a-InGaZnO4 (low density, 5.24 g/cc), O atom (neighbours Ga at 1.87 Å (which has 4 O), Ga at 1.87 Å (4 O), In at 2.20 Å (3 O); 3.92 Å from the defect) at an O vacancy holding one H (charge 0; as H on metal; the missing O was bonded to 1 In and 2 Zn; nearest metals Zn at 1.6 Å, Zn at 2.0 Å, In at 2.1 Å, Zn at 3.8 Å and In at 4.0 Å) by r2SCAN (remark: not checked against measurements; a learned potential made the glass; it may ionize in a larger cell; this form is never the stable one in HSE06) => ¹⁷O isotropic hfcc -115 MHz, principal ¹⁷O hyperfine coupling constant of smallest magnitude -108 MHz, intermediate-magnitude principal component of the oxygen-17 hyperfine interaction -108 MHz, largest-magnitude principal value of the ¹⁷O hyperfine tensor -130 MHz